Calculated properties

At the RPBE level, an ordinary near-interface As–As bond in Al2O3/In0.5Ga0.5As(001) (As-terminated substrate) (1.2 Å into the In0.5Ga0.5As from interface 1, the upper As-terminated (001) face of In0.5Ga0.5As against Al2O3, total charge 0, reaction: among the atoms of As-As + HF, a step that breaks As-As, Al-O and F-H and forms As-As, As-H, Al-F and Al-F) (remark: one path at one site in one model; an end point may not be fully relaxed; the path dips below its start; not checked against measurements) shows an E_IS − E(site⁰) − E(HF, gas) of 0.35 eV.
At the r2SCAN+rVV10 level, a gain peak (mostly the Si-H stretch of SiH bonded to three Si) in the infrared difference spectrum (after less before, reacting groups only, field normal to the surface, 20 cm-1 line width) of the step SiH2Cl2(g) → SiHCl2* + H* (at two neighbouring top atoms (bare Si and bare Si)) on otherwise H-passivated (111) surface of Si (in-plane cell area of 1.2 nm²) (remark: not checked against measurements; this method's intensities are noisy on Si and Ge, and weak ones by twofold or more; the product may have lower forms) shows a height-matched single-line IR intensity gained per simulation cell of 19 km/mol.
At the RPBE//rev-vdW-DF2 level, atomic F adsorbed on Si-terminated tetragonal MoSi2(112) precovered with 14.5 F per nm² (in-plane cell area 1.24 nm²) (remark: the same calculation in rev-vdW-DF2 missed its lab check on clean surfaces; the surface itself rearranges; the layer has a lower arrangement that the search missed; may include a further rebuilding of the surface) shows a binding energy to the surface (negative if bound) of -4.20 eV and a change in adsorption energy relative to the clean surface (positive = weaker binding) of 1.02 eV.
According to PBEsol on r2SCAN+rVV10 geometries, La-doped rutile TiO2 with 2 La replacing Ti and 1 O vacancy per 8 formula units ((001) film, +2% biaxial misfit strain, most stable of the configurations tested, P1 phase, ideal rutile frame with a ≤ b) (remark: this method missed its lab check; the rutile cell is partly reconstructed) has an ε_∞ along a of 4.93, an ion-clamped dielectric constant along b of 5.05 and a c-axis electronic dielectric constant of 5.48.
At the r2SCAN+rVV10 level, a full inhibitor layer of (dimethylamino)trimethylsilane (bound by SiMe3(NMe2) + H* → SiC3H9* + C2H7N) on hydroxylated monoclinic ZrO2(-111), with 4.5 bridging OH per nm² (1.33 nm² cell, 3.0 molecules per nm²) shows an average Si-O bond length to the surface of 1.64 angstrom, a mean fragment charge (Bader) for the largest adsorbed piece of a molecule of 0.83 e and a change in cell dipole moment relative to the uninhibited surface, positive with the positive end outward of 0.15 e Å.
According to DFT (PBEsol), perovskite SrTiO3 with 1 Zn for Sr in 4 formula units (stress-free, space group Pm, pseudocubic axes a ≤ b ≤ c) (remark: not checked against measurements; omits the quantum motion that keeps real SrTiO3 non-polar; includes local shifts around the defects) has a site-averaged Ti polar displacement δ_a of 0.066 angstrom, a mean Ti polar displacement ⟨u_b⟩ of 0.000 angstrom and an average polar displacement of Ti along c of 0.214 angstrom.
At the transition-state theory with Eckart tunneling on PBE0-D3(BJ)//ωB97X-D3(BJ) level, the gas-phase silylation Ni(CH2CHCH2)Cp + SiH4 → Ni(CH2CHCH2)(SiH3) + CpH (remark: not checked against measurements; part of the path wasn't followed, so the barrier may be higher) shows a log₁₀[k_∞(100 °C)/(cm³ molec⁻¹ s⁻¹)] of -29.3, a log₁₀[k_∞(200 °C)/(cm³ molec⁻¹ s⁻¹)] of -24.6, a log₁₀[k_∞(300 °C)/(cm³ molec⁻¹ s⁻¹)] of -22.1 and a log₁₀[k_∞(400 °C)/(cm³ molec⁻¹ s⁻¹)] of -20.6.
At the r2SCAN ΔSCF level, substitutional Mo on the Ge site in argutite (germanium dioxide) (charge +2, atom: O with 1 Mo at 1.85 Å and 2 Ge at 1.94 to 2.04 Å, 1.8 Å from the defect) (remark: such values missed their lab check; less sure, as charge may have moved towards the hole) shows an O 1s core-level binding energy shift from the defect-free crystal of 1.07 eV and a final-state relaxation contribution to the O 1s BE shift from the perfect-lattice value of -0.72 eV.
At the DFT (r2SCAN) level, an O atom (bonded to 1 In, 1 Ga and 1 Zn; 2.15 Å from the defect) at an O vacancy (charge +2; the missing O was bonded to 3 Ga; nearest metals Ga at 1.7 Å, Ga at 1.9 Å, Zn at 3.1 Å, Zn at 3.3 Å and Ga at 3.4 Å) in a-InGaZnO (In:Ga:Zn = 1:3:2) (remark: such values missed their lab check; a learned potential made the glass; includes a lasting rearrangement of the glass; the sign means little, as η is near 1) shows a ¹⁷O NMR quadrupolar coupling parameter C_Q of 5.22 MHz and an EFG tensor asymmetry of 0.92.
At the r2SCAN on r2SCAN+rVV10 geometries level, adsorbed atomic O on Ir(111) with a quarter monolayer of O adsorbed at fcc hollows in a (2×2) pattern (surface coverage 0.98 nm⁻²) shows a work function after adsorption of 5.88 eV.
According to unimolecular rate theory on PBE0-D3(BJ), gaseous CH2CHCHCCCH2 (partial pressure 10 Pa in 100 Pa of N2) (remark: the same calculation in ωB97M-V missed its lab check on main-group rates; faster routes may be missing) has an upper bound on the total one-step unimolecular decomposition rate constant, as log10(k/s⁻¹), at 100 °C of -32.2, an upper bound on the total one-step unimolecular decomposition rate constant, as log10(k/s⁻¹), at 200 °C of -21.7, an upper bound on the total one-step unimolecular decomposition rate constant, as log10(k/s⁻¹), at 300 °C of -14.9, an upper bound on the total one-step unimolecular decomposition rate constant, as log10(k/s⁻¹), at 400 °C of -10.1 and a temperature where the upper bound to the summed rate of one-step unimolecular decomposition pathways equals 0.01 s⁻¹ of 675 °C.
At the HSE06 on r2SCAN+rVV10 geometries level, Pca2₁ Hf0.5Zr0.5O2 with La on 3.12% and Ta on 3.12% of the cation sites (zero stress, single Hf15Zr15LaTaO64 SQS, homogeneous polarization switching via Pbcm, O ions crossing the cation planes) (remark: not checked against measurements) shows an activation barrier for ferroelectric switching of 174.8 meV per formula unit.
At the PBE0-D3(BJ)//ωB97X-D3(BJ) level, the gas-phase dissociative ionization e⁻ + nBu → nPr⁺ (rearranged) + CH2 + 2 e⁻ (parent molecule: butyl radical) (remark: not checked against measurements) shows a thermochemical onset at 0 K of 11.36 eV.
At the DD-RSH-CAM level, a W interstitial defect in wurtzite aluminum nitride (remark: a lower state may be missing; spin-orbit coupling matters here, and is left out; less sure for a partly filled d or f shell; this method missed its lab check) shows a charge-state transition level (3+/2+) referenced to the VBM of 2.79 eV, a charge-state transition level (3+/2+) under the CBM of 3.61 eV, a charge-state transition level (2+/+) referenced to the VBM of 3.58 eV, a charge-state transition level (2+/+) under the CBM of 2.82 eV, a charge-state transition level (+/0) referenced to the VBM of 4.53 eV and a donor ionization energy (+/0) of 1.87 eV.
At the r2SCAN-D4//PBE0-D3(BJ) level, the gas-phase reaction MoF5Cl → MoF5 + Cl shows a bond dissociation energy at 298 K (as an enthalpy) of 249.2 kJ mol⁻¹.
According to detailed balance with unit sticking on optB88-vdW//rev-vdW-DF2, CO2 adsorbed on Sc/Si-terminated ScSi(010) (axes c < a < b) (remark: the same calculation in rev-vdW-DF2 missed its lab check on binding energies; the program warned about an electronic state) has a log10 k_des (s⁻¹) at 200 °C of -9.1, a log10 k_des (s⁻¹) at 300 °C of -4.6 and a log10 k_des (s⁻¹) at 400 °C of -1.5.
According to ωB97X-D3(BJ), gaseous Si(NsBu2)⁻ (triplet, anion of: (di-sec-butylamido)silicon) (remark: a ground state's spin is unsure) has a Hirshfeld charge of the silicon atom of -0.50 e, a Hirshfeld charge on the di-sec-butylamido ligand of -0.50 e, a Hirshfeld ρ_s(Si) of 1.58 and a Hirshfeld spin population on the di-sec-butylamido ligand of 0.42.
According to r2SCAN with HSE06 band edges, substitutional Fe on the In site in monoclinic ordered In0.125Al0.875N (space group No. 8) (atomically ordered alloy) (remark: less sure for a partly filled d or f shell; the host's gap may be too narrow; this method missed its lab check) has a charge-state transition level (2+/+) referenced to the VBM of 0.36 eV, a charge-state transition level (2+/+) under the CBM of 4.17 eV, a charge-state transition level (+/0) referenced to the VBM of 0.89 eV, a donor ionization energy (+/0) of 3.64 eV, an acceptor ionization energy (0/-) of 3.69 eV and a charge-state transition level (0/-) under the CBM of 0.84 eV.
According to HSE06 on r2SCAN geometries, an In atom (bonded to 5 O; 3.93 Å from the defect) at an O vacancy (charge +2; the missing O was bonded to 3 In and 1 Zn; nearest metals Zn at 2.3 Å, In at 2.3 Å, In at 2.4 Å, In at 2.7 Å and Zn at 3.1 Å) in amorphous In-Ga-Zn oxide (In:Ga:Zn = 10:1:1) (remark: such values missed their lab check, which had only other elements; a learned potential made the glass) has a quadrupole coupling constant C_Q of ¹¹⁵In of -380 MHz.
At the r2SCAN+rVV10 level, the reaction Si-O + NH3 → Si-NH2 + H-O of one molecule with one Si-O bond in OSG (SiCOH) with two methyl groups per three Si atoms (modeled as Si27C18O45H54) (at one 1.63 Å bond picked as typical, with the attacked Si bonded to 3 O and 1 C, and the leaving O to 2 Si at an angle of 148° to the bond, before the molecule comes) (remark: the glass is a bond-switching model) shows a partial charge of the attacked silicon from Bader analysis of 3.17 e and a net atomic charge of the leaving O from Bader analysis of -1.64 e.
At the r2SCAN-D4//ωB97X-D3(BJ) level, an intermediate in the gas-phase ligand-exchange reaction MoO2F2 + AlI3 → MoO2FI + AlFI2 (on the singlet surface, new bonds made with the old ones still present) (remark: not checked against measurements) shows a H − H(separated reactants) at 298 K of -93.6 kJ mol⁻¹.
At the hybrid DFT (HSE06) level, a vacancy of W in free-standing monolayer WSe2 (2H) under 2% biaxial compression (remark: such values missed their lab check) shows a charge-state transition level (+/0) referenced to the VBM of 0.13 eV, a donor ionization energy (+/0) of 2.02 eV, an absolute (+1/0) transition level (vacuum level = 0) of -5.28 eV, an acceptor ionization energy (0/-) of 1.12 eV, a charge-state transition level (0/-) under the CBM of 1.03 eV and an absolute (0/-1) transition level (vacuum level = 0) of -4.28 eV.
According to r2SCAN with HSE06 band edges, a Mo interstitial defect in α-alumina (space group No. 167) (remark: a lower state may be missing; less sure for a partly filled d or f shell; an unsure finite-size correction; the host's gap may be too narrow; the guest may have taken a host atom's site) has a charge-state transition level (5+/4+) referenced to the VBM of 1.24 eV, a charge-state transition level (5+/4+) under the CBM of 6.87 eV, a charge-state transition level (4+/3+) referenced to the VBM of 2.44 eV, a charge-state transition level (4+/3+) under the CBM of 5.66 eV, a charge-state transition level (3+/2+) referenced to the VBM of 4.49 eV and a charge-state transition level (3+/2+) under the CBM of 3.62 eV.
According to PBE0-D3(BJ)//ωB97X-D3(BJ), the electron-induced loss of a singly charged bromine cation from gas-phase GeBr3 leaving neutral GeBr2 and 2 free electrons (remark: not checked against measurements) has a thermochemical onset at 0 K of 13.36 eV.